DFT results

crystal  system  method  remark  energy relative to its polar form at 2 V/nm [meV per 10-atom cell]
CuInP2S6-type monolayer of CuInP2S6 at the transition state of uniform reversal with its dipole opposite to the polar form's  the polar form is taken with its dipole pointing up, in an applied vertical field D/ε0, positive upward, atoms held fixed  DFT (LDA)  not checked against measurements  228.39
CuInP2S6-type monolayer of CuInP2Se6 at the transition state of uniform reversal with its dipole like the polar form's  the polar form is taken with its dipole pointing up, in an applied vertical field D/ε0, positive upward, atoms held fixed  DFT-PBEsol  not checked against measurements  72.84